Simulation summary

| Formula | Symmetry | Method | Result |
|---|---|---|---|
| Ca2Pt2Si | No. 15 | DFT (r2SCAN) | zz component of the Ca electric-field-gradient tensor in its principal axis system 3.86 ×10²¹ V/m²; asymmetry parameter of the electric field gradient at Ca 0.80; magnitude of e²qQ/h at the Ca site 3.81 MHz; highest nuclear quadrupole resonance frequency of calcium 0.761 MHz; zz component of the Si electric-field-gradient tensor in its principal axis system -2.04 ×10²¹ V/m²; asymmetry parameter of the electric field gradient at Si 0.27 |
| Ca7SiN6 | No. 60 | DFT (r2SCAN) | zz component of the Si electric-field-gradient tensor in its principal axis system -0.36 ×10²¹ V/m²; asymmetry parameter of the electric field gradient at Si 1 |